Simulation summary

compound	system	method	remark	(+2/+1) charge transition level above the VBM of 4H-SiC [eV]	(-1/-2) charge transition level above the VBM of 4H-SiC [eV]
C vacancy near the SiO2/4H-SiC interface, with SiO2 on both polar faces	SiO2/4H-SiC(000-1) (C face) interface 2, site in the 4H-SiC 3.1 Å from the interface, 4 Si neighbours	TASK	one site in one model; the same calculation in HSE06 missed its lab check	0.98	2.53